Computed values

## TiMoSiGe3 (C2)
HSE12+SOC results
near-Fermi-level density of states (DOS, window half-width ≈ 0.2 eV): 0.217 states/eV per atom

## AlPd2Y (P6_3/mmc), 12 GPa
hybrid DFT (HSE06) results
near-Fermi-level density of states (DOS, window half-width ≈ 0.2 eV): 0.442 states/eV per atom

## AlGa3PN3 (Pm), uniaxial [100] strain of -1.6%
optB88-vdW results
computed E_g: 0.00 eV

## Al5NP3Sb (Cm)
AM05 results
computed E_g: 0.00 eV

## Pb4SnTe5 (R-3m), -3% biaxial strain in the (0001) plane
optB86b-vdW results
remark: doubtful: the gap is so narrow that the bands may be crossed or inverted
computed minimum direct band gap: 0.449 eV
measured: Pb0.8Sn0.2Te (alloy, Fm-3m): band gap 0.21 eV (300 K, p-type, electrolyte contact, near-surface region, capacitance-voltage extrapolation)

## InY2RbS4 (P-6m2)
hybrid DFT (HSE06) results
lowest Γ-point phonon frequency excluding acoustic modes (imaginary reported as negative): 36.42 1/cm

## CdZn3MgTe5 (P1)
DFT (r2SCAN) results
longitudinal wave speed c_L in a polycrystal: 3.683 km/s
polycrystalline transverse sound velocity: 1.933 km/s
Debye temperature from elastic constants: 205.3 K

## Sc3Ru2Pt (P4/mmm)
DFT (PBEsol) results
remark: doubtful
intraband plasma frequency ω_p (isotropic average): 4.937 eV
in-plane Drude plasma frequency: 4.956 eV

## TaTlF6 (R-3m)
DFT (LDA) results
average volume per atom: 15.0 Å³ per atom

## Ba2CrTeO6 (Fm-3m)
HSEsol results
average volume per atom: 13.1 Å³ per atom

## Hf2ZrSSe5 (Cm), +1% biaxial strain in the (001) plane
rVV10 results
lowest Γ-point phonon frequency excluding acoustic modes (imaginary reported as negative): 50.66 1/cm

## IrRuY (Imma), +3% equibiaxial strain in (001), other strain components zero
DFT (PBEsol) results
near-Fermi-level density of states (DOS, window half-width ≈ 0.2 eV): 1.034 states/eV per atom
E_strain: 39.50 meV/atom
half-trace of the in-plane stress tensor (compression negative): 11.26 GPa

## Ti3SrBa2O9 (P3m1)
rigid-ion Morse (force field) results
remark: doubtful
elastic stiffness c44: 76.98 GPa
VRH Poisson's ratio: 0.270
longitudinal wave speed c_L in a polycrystal: 7.044 km/s
polycrystalline transverse sound velocity: 3.956 km/s
Debye temperature from elastic constants: 563.6 K

## Mg3ZnSe4 (I-42m)
SevenNet-0 (machine-learned potential) results
formation energy per atom: -1.11 eV/atom

## Zn4MgSeTe4 (Imm2), fixed CdZn4SeTe4 cell
vdW-DF3-opt2 results
computed minimum direct band gap: 1.155 eV

## Sn3Zn (I4/mmm)
hybrid DFT (HSE06) results
remark: doubtful: it relaxed to a cell whose proportions differ from the given one's by over 8%
formation energy per atom: 0.20 eV/atom

## YBaTe2F (P4/mmm)
DFT (PBEsol) results
Debye temperature from elastic constants: 235.9 K

## RbK2ReO4 (I-4), -1.6% biaxial strain in the (001) plane
DFT (r2SCAN) results
remark: without LO-TO splitting
highest optical phonon frequency at Γ: 870 1/cm

## ordered Mo0.625W0.375 (Cmmm)
DFT (r2SCAN) results
near-Fermi-level density of states (DOS, window half-width ≈ 0.2 eV): 0.450 states/eV per atom

## Au2BaSiS3Se (P1)
DFT (PBEsol) results
hole effective mass m_h* harmonically averaged over directions: 0.379 m₀
modulus of rigidity (Hill average): 11.25 GPa
VRH Young's modulus: 30.45 GPa
VRH Poisson's ratio: 0.354
longitudinal wave speed c_L in a polycrystal: 2.810 km/s

## Ta2W (P-1)
HISS results
computed E_g: 0.00 eV

## In2S2Se (Immm)
SCAN results
remark: doubtful: it includes the strain energy of another functional's geometry
formation energy per atom: -0.60 eV/atom

## zinc-blende CdTe, [001]–[110] shear strain: +1.12%
r2SCANh results
computed minimum direct band gap: 1.611 eV
measured: unstrained CdTe (zincblende, F-43m): band gap 1.43 eV (298 K)

## ZnHgCdTe3 (P3m1)
Stillinger-Weber (force field) results
modulus of rigidity (Hill average): 18.20 GPa
VRH Young's modulus: 48.31 GPa
elastic stiffness c11: 76.99 GPa
elastic stiffness c12: 35.72 GPa
elastic stiffness c13: 31.11 GPa
elastic stiffness c33: 70.65 GPa